First-principles data

Calculations on Ag on Mg's site in MgO (space group Fm-3m) (charge 0, spin 1/2, about D4h symmetry, nucleus: Mg with 6 O at 2.08 to 2.10 Å, 4.22 Å from the atom with the most spin, mean of 2 alike) with DD-PBE0 on HSE06 geometries yield a ²⁵Mg nuclear quadrupole coupling constant of 0.70 MHz and a Voronoi spin population of the atom of 0.007 electrons.